hybrid DFT (HSE06) gives tetragonal Cu₂PtSc₂ [#139] a ΔH_f of -0.73 eV per atom. hybrid DFT (HSE06) gives rhombohedral ordered Na₀.₂₅Li₀.₇₅AuBr₂ [#166] (+1.2% (0001) biaxial strain) a lattice strain perpendicular to the (0001) planes of -0.395 %. mTASK predicts that BTe [Fmm2] has an absorption edge at α = 10 μm⁻¹ of 3.899 eV, a reflectance (589 nm) of 22.88 %, a n at 589 nm of 2.834, a k (589 nm) of 0.000, a n at 193 nm of 1.958 and a k (193 nm) of 2.538. r²SCAN+D3(BJ) predicts that trigonal Al₂B₂NP₃ [#156] (uniaxial [112̄0] strain of -1%) has an electronic DOS in a window of about ±0.2 eV centered on the Fermi energy of 0.057 states/eV per atom. BEEF-vdW predicts that rhombohedral PdPt₃Te₈ [#166] has a ΔH_f of -0.31 eV per atom. BEEF-vdW gives cubic LaNa₂O₆Ru [#225] (remark: without LO-TO splitting) a highest phonon wavenumber at q = 0 (without LO–TO splitting) of 770 cm-1. SevenNet-l3i5 (machine-learned potential) gives rhombohedral C₅MoSi₃Ta [#160] a ΔH_f of 0.04 eV per atom. PET-MAD-S 1.6 (machine-learned potential) predicts that hexagonal germanium carbide [#194] (remark: doubtful: it includes the strain energy of another functional's geometry) has a ΔH_f of 0.78 eV per atom. DFT (r2SCAN) predicts that orthorhombic LaNi [#63] has a mean atomic volume of 22.7 Å^3/atom. MACE-MPA-0 (machine-learned potential) gives LiHfPtGa [F-43m] a Hill shear modulus of 62.20 GPa, a Young's modulus (Voigt–Reuss–Hill average) of 165.9 GPa, a C11 of 203.0 GPa, a C12 of 148.1 GPa, a C44 of 106.5 GPa and a ν_H of 0.334. DFT-PBEsol gives Hf2GeAs3 [P-4m2] an electronic DOS in a window of about ±0.2 eV centered on the Fermi energy of 0.319 states/eV per atom. hybrid DFT (HSE06) predicts that tetragonal AuGa₁₂PtSr₂ [#139] (+2% (100) biaxial strain) has a mean atomic volume of 20.4 Å^3/atom.